{"formula": "clean m-ZrO2(-111)", "case": "surface O atom (bonded to 2 Zr, and to S of the adsorbate; 0.2 Å above the adsorbate-free surface's top heavy atom) beside reacted SOCl2 (split into ClOS (on O and Zr) and Cl (on Zr)), areal coverage of 0.75 per square nanometer", "xc": "r2SCAN+rVV10", "remark": "other products may be lower", "shortest O-Zr bond distance [Å]": 2.27, "O-Zr bond length (max) [Å]": 2.45, "O–S(ads) bond length [Å]": 1.52}